Computed values

formula  system  theory  remark  result
a-InGaZnO (In:Ga:Zn = 2:1:2)  O atom (bonded to 3 In and 1 Ga; 3.33 Å from the defect) at an O vacancy (charge 0; the missing O was bonded to 3 In and 1 Zn; nearest metals In at 1.7 Å, Zn at 1.8 Å, In at 2.1 Å, In at 2.6 Å and Zn at 3.5 Å)  HSE06 on r2SCAN geometries  such values missed their lab check; a learned potential made the glass  C_Q (e²qQ/h) of ¹⁷O -4.66 MHz
amorphous In-Ga-Zn oxide (In:Ga:Zn = 2:3:1)  O atom (bonded to 3 In and 1 Ga; 2.54 Å from the defect) at an O vacancy with one H 2.0 Å away (charge -1; as H on metal; the missing O was bonded to 1 In and 2 Ga; the metals nearest to the vacant site are In at 1.5 Å, Ga at 2.0 Å, Ga at 2.6 Å, Zn at 3.3 Å and Ga at 3.4 Å)  LAK on r2SCAN geometries  such values missed their lab check; a learned potential made the glass; it may ionize in a larger cell; metals trap two of the electrons, and in HSE06 such forms are almost never as stable as charge +1  C_Q (e²qQ/h) of ¹⁷O -3.46 MHz
amorphous In-Ga oxide (In:Ga = 3:1)  O atom (bonded to 4 In; 2.98 Å from the defect) at interstitial H (charge +1; as a hydroxyl; nearest metals Ga at 2.5 Å, In at 2.6 Å, In at 2.9 Å, In at 3.0 Å and In at 3.1 Å)  LAK on r2SCAN geometries  such values missed their lab check; a learned potential made the glass  C_Q (e²qQ/h) of ¹⁷O -1.90 MHz
a-InGaZnO (In:Ga:Zn = 1:4:1)  O atom (bonded to 1 Ga and 2 Zn at 1.84 to 2.02 Å), non-defective cell, melt-quench realization 3  r2SCAN with semicore states  such values missed their lab check; a learned potential made the glass  C_Q (e²qQ/h) of ¹⁷O 3.37 MHz
a-InGaZnO₄ obtained at a quenching rate of 3 K ps⁻¹  O atom (neighbours Ga at 1.84 Å (which has 4 O), In at 2.16 Å (4 O), In at 2.19 Å (6 O), In at 2.44 Å (6 O); 2.66 Å from the defect) at an O vacancy (charge +2; the missing O was bonded to 2 In, 1 Ga and 1 Zn; nearest metals Zn at 2.3 Å, Ga at 2.3 Å, In at 2.4 Å, In at 2.4 Å and Zn at 3.7 Å)  LAK on r2SCAN geometries  such values missed their lab check; a learned potential made the glass  C_Q (e²qQ/h) of ¹⁷O -3.07 MHz; EFG tensor asymmetry 0.14
amorphous GaZnO_x (Ga/Zn = 5/1)  O atom (bonded to 2 Ga and 1 Zn; 3.44 Å from the defect) at two interstitial H from a split H2 (charge 0; as one H on metal and a hydroxyl; the metals nearest to either H are Ga at 1.6 Å, Ga at 2.4 Å, Ga at 2.5 Å, Zn at 2.8 Å and Ga at 3.0 Å)  HSE06 on r2SCAN geometries  such values missed their lab check; a learned potential made the glass  C_Q (e²qQ/h) of ¹⁷O 5.68 MHz
a-InGaZnO (In:Ga:Zn = 5:1:6)  O atom (bonded to 3 In; 2.82 Å from the defect) at an O vacancy holding one H (charge -1; as H on metal; the missing O was bonded to 2 In and 2 Zn; nearest metals Zn at 1.8 Å, In at 1.9 Å, In at 1.9 Å, Zn at 2.5 Å and Zn at 3.1 Å)  LAK on r2SCAN geometries  such values missed their lab check; a learned potential made the glass; the structure isn't a minimum in HSE06; metals trap two of the electrons, and in HSE06 such forms are almost never as stable as charge +1; the sign means little, as η is near 1  C_Q (e²qQ/h) of ¹⁷O 2.93 MHz
amorphous Ga-Zn oxide (Ga:Zn = 1:5)  O atom (bonded to 1 Ga and 3 Zn; 2.75 Å from the defect) at an O vacancy holding one H (charge +1; as H on metal; the missing O was bonded to 2 Ga and 1 Zn; nearest metals Ga at 1.7 Å, Zn at 2.0 Å, Ga at 2.9 Å, Zn at 3.1 Å and Ga at 3.4 Å)  HSE06 on r2SCAN geometries  such values missed their lab check; a learned potential made the glass; the sign means little, as η is near 1  C_Q (e²qQ/h) of ¹⁷O 2.21 MHz
amorphous InGaO_x (In/Ga = 2/1)  O atom (bonded to 2 In and 1 Ga; 3.36 Å from the defect) at an O vacancy (charge +2; the missing O was bonded to 3 In; nearest metals In at 2.3 Å, In at 2.6 Å, Ga at 2.9 Å, In at 3.3 Å and Ga at 3.4 Å)  HSE06 on r2SCAN geometries  such values missed their lab check; a learned potential made the glass  C_Q (e²qQ/h) of ¹⁷O 6.19 MHz
amorphous In-Ga-Zn oxide (In:Ga:Zn = 1:1:2)  O atom (bonded to 2 In and 2 Zn at 1.90 to 2.34 Å), defect-free, quenched sample 7  LAK on r2SCAN geometries  such values missed their lab check; a learned potential made the glass  C_Q (e²qQ/h) of ¹⁷O 2.20 MHz
amorphous InZnO_x (In/Zn = 1/2)  O atom (bonded to 2 In and 2 Zn; 2.85 Å from the defect) at interstitial H (charge -1; as H on metal; nearest metals In at 1.9 Å, Zn at 2.0 Å, In at 2.2 Å, In at 3.2 Å and In at 3.2 Å)  HSE06 on r2SCAN geometries  such values missed their lab check; a learned potential made the glass; usually not the lowest form at this charge  C_Q (e²qQ/h) of ¹⁷O -2.57 MHz
a-InGaZnO (In:Ga:Zn = 1:3:6)  O atom (bonded to 2 Ga and 1 Zn at 1.86 to 1.90 Å), non-defective cell, melt-quench realization 5  r2SCAN with semicore states  such values missed their lab check; a learned potential made the glass  C_Q (e²qQ/h) of ¹⁷O 4.83 MHz
a-InGaZnO (In:Ga:Zn = 2:1:3)  O atom (bonded to 1 In, 1 Ga and 2 Zn; 3.11 Å from the defect) at interstitial H (charge -1; as H on metal; nearest metals Ga at 1.6 Å, In at 1.9 Å, Zn at 2.7 Å, Zn at 3.0 Å and Ga at 3.2 Å)  HSE06 on r2SCAN geometries  such values missed their lab check; a learned potential made the glass; usually not the lowest form at this charge  C_Q (e²qQ/h) of ¹⁷O 2.68 MHz
a-InGaZnO (In:Ga:Zn = 10:1:1)  O atom (bonded to 4 In; 3.68 Å from the defect) at an O vacancy (charge 0; the missing O was bonded to 4 In; nearest metals In at 1.8 Å, In at 2.0 Å, In at 2.4 Å, In at 2.7 Å and In at 3.9 Å)  HSE06 on r2SCAN geometries  such values missed their lab check; a learned potential made the glass  C_Q (e²qQ/h) of ¹⁷O 1.57 MHz
amorphous In-Ga oxide (In:Ga = 1:2)  O atom (bonded to 3 Ga at 1.85 to 1.96 Å), defect-free, quenched sample 8  r2SCAN with semicore states  such values missed their lab check; a learned potential made the glass  C_Q (e²qQ/h) of ¹⁷O 5.41 MHz
amorphous InGaO_x (In/Ga = 1/5)  O atom (bonded to 3 Ga at 1.83 to 1.91 Å), non-defective cell, melt-quench realization 4  LAK on r2SCAN geometries  such values missed their lab check; a learned potential made the glass  C_Q (e²qQ/h) of ¹⁷O 4.77 MHz